Calculated properties

Crystal; Symmetry; Theory; Bulk modulus B under hydrostatic conditions [GPa]
Ti2Si2O7; C2/m; r2SCAN, under hydrostatic pressure; 162.2
TlO(OH); Pmn21; r2SCAN, under hydrostatic pressure; 103